First-principles data

Compound	Symmetry	System	Theory	Result
LaAlH6	R-3m	(0001)-plane biaxial strain: +1%, cell clamped out of plane	MACE-MPA-0+D3(BJ) (machine-learned potential)	total energy per atom referenced to zero strain 0.944 meV atom⁻¹; mean biaxial stress (tension positive) 1.553 GPa
AgAl	Pm	ε_biax = -1.5% in the (001) plane	EAM (force field)	total energy per atom referenced to zero strain 2.508 meV atom⁻¹; mean biaxial stress (tension positive) -1.634 GPa
NbWTi2O8	Pm	+2.4% biaxial strain in the (100) plane	PET-OMat-S (machine-learned potential)	total energy per atom referenced to zero strain 9.110 meV atom⁻¹; mean biaxial stress (tension positive) 5.229 GPa
HgZnSeTe	P3m1	(11-20)-plane biaxial strain: +3%, cell clamped out of plane	DFT (PBEsol)	total energy per atom referenced to zero strain 16.97 meV atom⁻¹; mean biaxial stress (tension positive) 3.074 GPa
ordered Sn0.5Ge0.5Se2	P2_1/c	+0.8% strain applied along the [010] axis	PET-OMat-S (machine-learned potential)	total energy per atom referenced to zero strain 0.176 meV atom⁻¹; uniaxial stress (tension positive) 0.267 GPa
ordered AlP0.25As0.75	R3m	ε_biax = +3% in the (0001) plane	DFT-LDA	total energy per atom referenced to zero strain 20.50 meV atom⁻¹; mean biaxial stress (tension positive) 4.764 GPa
double perovskite barium magnesium tungstate	Fm-3m	-3% strain applied along the [001] axis	MACE-MPA-0 (machine-learned potential)	total energy per atom referenced to zero strain 5.895 meV atom⁻¹; uniaxial stress (tension positive) -4.737 GPa
InAl2N3	Cmc2_1	ε_biax = +1% in the (001) plane	PET-OMat-S (machine-learned potential)	total energy per atom referenced to zero strain 2.815 meV atom⁻¹; mean biaxial stress (tension positive) 3.612 GPa
Pb3Cd2Se5	C2/m	ε_biax = -1% in the (001) plane	MACE-MPA-0 (machine-learned potential)	total energy per atom referenced to zero strain 1.480 meV atom⁻¹; mean biaxial stress (tension positive) -0.870 GPa
Pt6GeSi2	P-6	-2% strain applied along the [0001] axis	PET-OMat-S (machine-learned potential)	total energy per atom referenced to zero strain 2.112 meV atom⁻¹; uniaxial stress (tension positive) -2.204 GPa
ordered In0.5Ga0.5P	Pmn2_1	ε_biax = -2.25% in the (001) plane	MACE-MPA-0 (machine-learned potential)	total energy per atom referenced to zero strain 7.650 meV atom⁻¹; mean biaxial stress (tension positive) -2.291 GPa
C15 TaCo2	Fd-3m	+2.4% uniaxial strain along [001]	CHGNet 0.3.0 (machine-learned potential)	total energy per atom referenced to zero strain 2.350 meV atom⁻¹; uniaxial stress (tension positive) 2.506 GPa
cubic BZO	Pm-3m	+1.2% strain applied along the [001] axis	MACE-MPA-0 (machine-learned potential)	total energy per atom referenced to zero strain 1.649 meV atom⁻¹; uniaxial stress (tension positive) 2.809 GPa
Cd3Zn2S3Se2	Cm	+2.25% shear, axes [001] and [010]	PET-OMAD-S (machine-learned potential)	total energy per atom referenced to zero strain 0.667 meV atom⁻¹; tangential stress 0.401 GPa
NaInBr4	P3m1	-1.5% strain applied along the [11-20] axis	r2SCAN+D4	total energy per atom referenced to zero strain 0.443 meV atom⁻¹; uniaxial stress (tension positive) -0.351 GPa
AgCuCoSn	Pmm2	+3% shear strain between [010] and [100]	PET-MAD-S 1.6 (machine-learned potential)	total energy per atom referenced to zero strain 1.913 meV atom⁻¹; tangential stress 1.375 GPa